DFT results

| Crystal | Space group | System | Theory | Remark | Result |
|---|---|---|---|---|---|
| wurtzite GaN with Sc on 16.7% of the cation sites | - | (0001) film at +1% biaxial strain, one quasi-random Ga40Sc8N48 cell | GGA-PBEsol | not checked against measurements | unit-cell parameter a 3.270 Å; lattice parameter c 5.163 Å |
| tetragonal (P42/nmc) HfO2 with Ni on 9.38% of the cation sites and compensating vacancies on 4.69% of the O sites | - | stress-free, one quasi-random Hf29Ni3O61 cell | r2SCAN+rVV10 | the tetragonal cell is distorted, and is tetragonal only on average | average Born effective charge of Ni 2.20 e; average Born effective charge of Hf 5.16 e; average Born effective charge of O -2.56 e |
| gallium arsenide GaAs | F-43m, no. 216 | Fe_Ga at the Ga core of the 90° Shockley partial dislocation, Burgers vector 1/6⟨112⟩, line along ⟨110⟩, glide plane (111), core structure: glide set, with the double-period reconstruction, one defect per 16.0 Å of line | r²SCAN | - | shortest interatomic distance to Fe at the core in charge state -1 2.45 Å; Löwdin charge on Fe at the dislocation core in charge state -1 0.96 e; Hirshfeld magnetic moment of Fe at the dislocation core in charge state -1 3.36 μB; distance of the lowest-energy site from the dislocation core centre, charge state -1 2.7 Å; excess Voronoi cell volume in the defect-free core at its preferred segregation site (charge state -1) 6.9 % |
| gas-phase dissociative electron attachment e⁻ + Mo(CO)3(PMe3) → Mo(CO)2(PMe3)⁻ + CO | - | - | ωB97M-V//ωB97X-D3(BJ) | not checked against measurements | 0 K thermochemical limit for the reaction 1.10 eV |
| shorted TiN/BaTiO3/TiN ferroelectric capacitor (tetragonal P4mm film, all layers (001)-oriented) | - | 16 cation planes thick, ending in TiO2 below and BaO above, rock-salt TiN strained to fit the film, abrupt single-domain model, polarized toward the top interface | PBEsol on r2SCAN+rVV10 geometries | the same calculation in HSE06 missed its lab check; the electrode is strained by up to 6.1%; carriers spilled into the film in r2SCAN+rVV10, so barriers and fields reflect a pinned band edge, not the interface | electron barrier height for polarization directed away from the interface -0.05 eV; EC − EF at the interface that the polarisation points towards -0.23 eV; hole Schottky barrier height with polarization pointing away from the interface 1.87 eV; φBp at the interface where P points from the film into the electrode 2.05 eV |
| LaRh2B2C | I4/mmm, no. 139 | structure optimized with r2SCAN | LAK + Boltzmann transport with a constant mean free path | not checked against measurements | Δρ⊥/ρ0 (orbital, averaged over three axes, Bλ = 100 T·nm) 1.0 %; Δρ⊥/ρ0 (orbital, averaged over three axes, Bλ = 1000 T·nm) 29 %; orbital Δρ/ρ (B ∥ I, three-axis average, Bℓ = 100 T nm) 0.22 %; orbital Δρ/ρ (B ∥ I, three-axis average, Bℓ = 1000 T nm) 7.2 % |
| scission of surface-bound MoO(OH)I2 into surface-bound MoOI2 and OH on Mo(111) | - | - | harmonic transition-state theory on r2SCAN+rVV10//rev-vdW-DF2 | the same calculation in rev-vdW-DF2 missed its lab check on barriers; the barrier may be far too high, as the path may not begin at the reactant's lowest pose; only an estimate, as no saddle converged | log10 of the forward rate constant in s⁻¹ at 200 °C 1.5; log10 of the forward rate constant in s⁻¹ at 300 °C 3.5; log10 of the forward rate constant in s⁻¹ at 400 °C 4.9 |
| Ta-substituted orthorhombic Pca2_1 ZrO2 (Ta on 12.5% of cation sites) compensated by vacancies on 3.12% of cation sites | - | unstressed, disorder represented by a single Zr27Ta4O64 quasirandom cell | LDA | not checked against measurements | mean electronic dielectric constant 5.58 |
| a Si vacancy with added 2 H near the interface of Si3N4 on Si(001) | - | 3.8 Å into the Si from interface 1 | HSE06 | one site in one model; the defect moves or rebonds away from this site; includes a wider rearrangement of the stack; not checked against measurements | passivation energy gain relative to 2 free H atoms (positive = bound), for charge 0 both with and without the added atoms 5.57 eV; passivation energy gain relative to 2 free H atoms (positive = bound), for charge -2 both with and without the added atoms 5.07 eV; binding energy (positive if bound) relative to 2 free H atoms (Fermi level at mid-gap of Si) 5.57 eV; binding energy (positive if bound) relative to 2 free H atoms (Fermi level at the CBM of Si) 5.23 eV |
| reaction Ti(N(CH3)2)2Cl2* + H* → Ti(N(CH3)2)Cl2* + HN(CH3)2* on Si-terminated C54-TiSi2(111) | - | - | r2SCAN+rVV10//rev-vdW-DF2 | the same calculation in rev-vdW-DF2 missed its lab check | E_act vs. separately adsorbed reactants 1.37 eV |
| gaseous IrO(OH)2⁺ | - | singlet, cation of: dihydroxooxoiridium | ωB97X-D3(BJ) | - | shortest Ir–O bond length (central atom to ligand) 1.623 Å; largest Ir–O separation between centre and ligand 1.807 Å; smallest O–Ir–O bond angle 109 °; largest O–Ir–O bond angle 126 ° |
| Cl atom transfer from adsorbed SiBrCl3 to the Si-terminated Mo3Si(110) surface, leaving SiBrCl2* | - | - | harmonic transition-state theory on r2SCAN+rVV10//rev-vdW-DF2 | the same calculation in rev-vdW-DF2 missed its lab check on barriers; an adsorbed state has a lower form, perhaps behind a barrier; DFT didn't follow the whole path | log10 of the forward rate constant in s⁻¹ at 200 °C 9.5; log10 of the forward rate constant in s⁻¹ at 300 °C 10.0; log10 of the forward rate constant in s⁻¹ at 400 °C 10.3 |
| neon–calcium neutral-atom pair in isolation | - | lowest electronic state found, relative to the separated-atom limit | scalar-relativistic LDA | not checked against measurements | pair interaction energy at an interatomic distance of 2.6 Å 0.094 eV; pair interaction energy at an interatomic distance of 2.8 Å 0.048 eV; pair interaction energy at an interatomic distance of 3 Å 0.017 eV; pair interaction energy at an interatomic distance of 3.25 Å -0.008 eV; pair interaction energy at an interatomic distance of 3.5 Å -0.021 eV |
| Si-substituted InP (F-43m, 3.7% Si occupancy on the P site, 7.3×10²⁰ cm⁻³) | - | without spin-orbit coupling, r2SCAN+rVV10 cell size and shape kept as before doping, periodically spaced neutral dopants | TASK on r2SCAN geometries | not checked against measurements | EV(doped) − EV(undoped) with the host cores aligned 0.212 eV; retained spectral weight at the valence band maximum (VBM) 81 %; percentage contribution of silicon to the valence band maximum (VBM) 8.8 %; doping-induced conduction band edge shift (aligned at the host cores) 0.080 eV; unfolded weight at the conduction band edge Ec 95 %; Si character of the CBM 0.6 % |
| gaseous CF3CHF | - | name: 1,2,2,2-tetrafluoroethyl radical | r2SCAN-D4//ωB97X-D3(BJ) | this method's mean absolute error is over its lab check's limit | electron affinity E(optimized neutral) − E(optimized anion) 1.29 eV |
| Ti-doped monoclinic HfO2 (P21/c) with 12.5% of cation sites substituted | - | in-plane cell vectors of the polar phase's (111) plane scaled by +2% biaxial strain, own orientation of lowest energy, one special quasi-random Hf28Ti4O64 cell | r2SCAN+rVV10 | - | density 9.904 g cm⁻³; effective polar optical phonon frequency 326 1/cm |
| hydroxylated (111) surface of bixbyite In2O3 with 3.4 bridging OH groups per nm², following adsorption of 1.1 HCl per nm² | - | lateral cell area of 1.78 nm² | HSE06//r2SCAN+rVV10 | a rebuilt layer, which a real surface needn't reach | highest occupied state of the slab's upper half relative to the vacuum level -7.22 eV; local LUMO energy in the slab's upper half (vacuum level as zero) -4.36 eV |
| gas-phase reaction [Ga(NEtMe)3]2 → 2 Ga(NEtMe)3 | - | - | ωB97M-V//PBE0-D3(BJ) | not checked against measurements | dissociation enthalpy ΔH at 298 K 176.7 kJ mol⁻¹; ΔG_rxn at 298 K and 1 bar 101 kJ mol⁻¹; ΔG_rxn at 500 K and 1 bar 51 kJ mol⁻¹; ΔG_rxn at 700 K and 1 bar 2 kJ mol⁻¹ |
| Ni adatom defect in free-standing monolayer MoTe2 (2H phase) | - | - | HSE06 | the same atoms are lower as another defect; such sites, shapes and spins missed their lab check | spin magnetic moment per supercell, charge state +1 1 μB; shortest Ni–Te interatomic distance at charge +1 2.48 Å; vertical distance of Ni above the outermost atomic plane, charge +1 1.24 Å; net Bader charge of Ni in the +1 charge state 0.31 e; spin magnetic moment per supercell, charge state 0 0.0 μB; shortest Ni–Te interatomic distance at charge 0 2.36 Å |
| reaction Ru(dmpd)2* → Ru(dmpd)* + dmpd* on Ru(0001) | - | dmpd: 2,4-dimethylpentadienyl | r2SCAN+rVV10//rev-vdW-DF2 | the same calculation in rev-vdW-DF2 missed its lab check; the saddle is mainly another motion than the bond's breaking; further bonds break past the saddle | energy barrier for the surface reaction from the adsorbed initial state 0.92 eV; saddle-point energy with respect to the gaseous reactant -0.61 eV |
| α-Al2O3 | - | In substituting for Al, charge -1, spin 1/2, about C3 symmetry, nucleus: O with 3 Al at 1.80 to 1.90 Å and 1 In at 2.10 Å, 2.1 Å from the atom with the most spin, mean of 3 alike | PBEsol on HSE06 geometries | this charge is never the stable one | isotropic ¹⁷O hyperfine constant A_iso -133 MHz; ¹⁷O anisotropic hfi parameter (A∥ − a)/2 -14.4 MHz; Voronoi spin population of the atom 0.102 electrons |
| Si | Fd-3m, no. 227 | struck Si lattice atom, struck atom bonded to 4 Si, 144 atoms per cell, 0 K, momentum transfer along [-1 -0.52 -0.09], 43° off the direction to a bonded atom, Si lying 3.7 Å downrange at a lateral offset of 1.2 Å | r2SCAN molecular dynamics | - | peak displacement of the struck atom (6.91 eV recoil) 1.79 Å; peak displacement of the struck atom (8.29 eV recoil) 2.16 Å; peak displacement of the struck atom (9.95 eV recoil) 2.50 Å; peak displacement of the struck atom (11.9 eV recoil) 2.72 Å; peak displacement of the struck atom (14.3 eV recoil) 2.88 Å; peak displacement of the struck atom (17.2 eV recoil) 3.18 Å |
| H at an interstitial site in amorphous In-Ga-Zn oxide (In:Ga:Zn = 2:1:1 at. ratio) | - | mean value for oxygen sites that each bond to 4 indium atoms | r²SCAN | a learned potential made the glass; not checked against measurements | relative energy with respect to the average oxygen site, charge +1 0.10 eV |
| H/Ge(100), coverage 7.8 H nm⁻², adsorbed on the clean p(2×2) buckled-dimer reconstruction | - | lateral cell area of 1.28 nm² | r2SCAN+rVV10 | a rebuilt layer, which a real surface needn't reach | mean net atomic charge (Bader) before modification, surface Ge that gains 1 added H neighbors 0.07 e; q_Ge from Bader analysis, averaged over surface Ge with 1 bonded added H, after modification 0.31 e; initial mean bond distance to back-bonded Ge neighbors, intact bonds, for surface Ge that takes up 1 added H 2.500 Å; mean d(Ge–Ge) of intact back bonds, post-modification, surface Ge with 1 added H 2.467 Å |